{"compound": "W2Mn3Si", "space_group": "P63/mmc", "method": "r2SCAN with spin-orbit coupling in second variation", "orbital moment m_L of the most magnetic atom calculated with r²SCAN [μB]": 0.024}
{"compound": "YMn2Si2", "space_group": "I4/mmm", "method": "r2SCAN with spin-orbit coupling in second variation", "orbital moment m_L of the most magnetic atom calculated with r²SCAN [μB]": 0.015}